Simulation summary

When the inner-shell 4f electrons of Pt atoms in orthorhombic NiPt3 (#65) (reference: platinum, in space group 225) is calculated with DFT-r2SCAN, the binding energy with respect to E_F is 71.39 eV, the shift in binding energy is 0.32 eV, the initial-state CLS is 0.10 eV and the final-state part of the XPS binding energy shift is 0.22 eV. When electrons in ZnGeAsP (I212121) is calculated with r2SCAN + spin-orbit coupling, the largest ratio of power factor to scattering time at 300 K is 20 ×10¹⁰ W/(m K² s), the largest ratio of power factor to scattering time at 600 K is 64 ×10¹⁰ W/(m K² s) and the largest ratio of power factor to scattering time at 900 K is 110 ×10¹⁰ W/(m K² s). When PtSe (P42/mmc) (at 600 K) is calculated with DFT-r2SCAN, the κ_ph ∥ a is 18 W m⁻¹ K⁻¹, the lattice contribution to the b-axis thermal conductivity is 18 W m⁻¹ K⁻¹ and the κ_L,c is 16 W m⁻¹ K⁻¹. We ran r2SCAN and r2SCAN+rVV10 on rhombohedral LiC3O3N3H3Cl (#160) and found that its n_o is 1.691 and its refractive index for polarisation parallel to the c-axis is 1.413.